First-principles data

[SevenNet-0 (machine-learned potential)] Zr2Mn6B (Fm-3m): lowest optical phonon at the zone centre (negative if imaginary) = 76.58 cm⁻¹
[DFT (PBEsol)] Bi1 Sb1 Te1 (P4/nmm): lowest optical phonon at the zone centre (negative if imaginary) = -33.30 cm⁻¹
[DFT (PBEsol)] Sc2CuGe3 (P-6m2): lowest optical phonon at the zone centre (negative if imaginary) = 40.97 cm⁻¹
[PET-MAD-S 1.6 (machine-learned potential)] NbAl4 (I4/m): lowest optical phonon at the zone centre (negative if imaginary) = 188.5 cm⁻¹